DFT results

We ran DFT-PBEsol on a single Ni atom on pristine α-Al$_2$O$_3$(0001) (unreacted with the surface) (remark: the same calculation in r2SCAN+rVV10 missed its lab check) and found that its energy required to remove the adatom from the surface to vacuum as a free atom is 1.98 eV.
When a single Ru_ad on Si(111) with all top-layer Si atoms singly H-terminated (including any reaction with the surface) is calculated with DFT-PBEsol (remark: the same calculation in r2SCAN+rVV10 missed its lab check; it reacts with the surface, and a lower structure may well be missing), the energy required to remove the adatom from the surface to vacuum as a free atom is 5.72 eV.
When a single Mo adatom on α-cristobalite SiO2(101) with 4.9 single silanols per nm² (unreacted with the surface) is calculated with r2SCAN+rVV10 (remark: this method missed its lab check; rests on an intact structure that is metastable against reacting with the surface), the energy required to remove the adatom from the surface to vacuum as a free atom is 0.38 eV.
When a single Rh adatom on uncoated GaN(10$\bar{1}$0) (unreacted with the surface) is calculated with HSE06+D3(BJ)//r2SCAN+rVV10 (remark: the same calculation in r2SCAN+rVV10 missed its lab check), the energy required to remove the adatom from the surface to vacuum as a free atom is 2.84 eV.
When a lone tungsten adatom on monolayer WS$_2$ (unreacted with the surface) is calculated with r2SCAN+rVV10 (remark: this method missed its lab check), the energy required to remove the adatom from the surface to vacuum as a free atom is 1.42 eV.
We ran rev-vdW-DF2 on Cu/β-Si$_3$N$_4$(0001) (single adatom, clean surface) (unreacted with the surface) (remark: the same calculation in r2SCAN+rVV10 missed its lab check; the surface is metastable, as it has a lower form) and found that its energy required to remove the adatom from the surface to vacuum as a free atom is 3.12 eV.
We ran r2SCAN+rVV10 on Pd/Ru(0001) (single adatom, 1 ML H in fcc hollows) (including any reaction with the surface) (remark: this method missed its lab check; it reacts with the surface, and a lower structure may well be missing) and found that its energy required to remove the adatom from the surface to vacuum as a free atom is 3.40 eV.
When a single adsorbed aluminum atom on bare (0001)-oriented theta-TaN terminated by its tantalum plane (unreacted with the surface) is calculated with DFT-PBEsol (remark: the same calculation in r2SCAN+rVV10 missed its lab check), the energy required to remove the adatom from the surface to vacuum as a free atom is 4.08 eV.
We ran rev-vdW-DF2 on a single Cu adatom on bare monoclinic HfO2(-111) (unreacted with the surface) (remark: the same calculation in r2SCAN+rVV10 missed its lab check) and found that its energy required to remove the adatom from the surface to vacuum as a free atom is 1.27 eV.
We ran RPBE on a W monomer on Al(111) (unreacted with the surface) (remark: the same calculation in r2SCAN+rVV10 missed its lab check) and found that its energy required to remove the adatom from the surface to vacuum as a free atom is 3.62 eV.
We ran rev-vdW-DF2 on Fe on graphene (one adsorbed atom) (unreacted with the surface) (remark: the same calculation in r2SCAN+rVV10 missed its lab check) and found that its energy required to remove the adatom from the surface to vacuum as a free atom is 0.86 eV.
We ran DFT-PBEsol on a single Ir adatom on bare Ti-terminated TiN(111) (unreacted with the surface) (remark: the same calculation in r2SCAN+rVV10 missed its lab check; includes a change of the slab's own moment; the program warned about an electronic state; the slab's magnetism may be an artefact) and found that its energy required to remove the adatom from the surface to vacuum as a free atom is 8.66 eV.
When a lone copper adatom on monolayer WSe$_2$ (unreacted with the surface) is calculated with HSE06+D3(BJ)//r2SCAN+rVV10 (remark: the same calculation in r2SCAN+rVV10 missed its lab check), the energy required to remove the adatom from the surface to vacuum as a free atom is 1.05 eV.
We ran DFT-PBEsol on a single Rh adatom on a free monolayer of MoS2, with one top S in 16 missing (unreacted with the surface) (remark: the same calculation in r2SCAN+rVV10 missed its lab check) and found that its energy required to remove the adatom from the surface to vacuum as a free atom is 5.44 eV.
When a single Rh adatom on monolayer 1T-HfS2 (including any reaction with the surface) is calculated with HSE06+D3(BJ)//r2SCAN+rVV10 (remark: the same calculation in r2SCAN+rVV10 missed its lab check; it reacts with the surface, and a lower structure may well be missing), the energy required to remove the adatom from the surface to vacuum as a free atom is 3.94 eV.
We ran r2SCAN+rVV10 on a Cu monomer on W(110) (unreacted with the surface) (remark: this method missed its lab check) and found that its energy required to remove the adatom from the surface to vacuum as a free atom is 3.93 eV.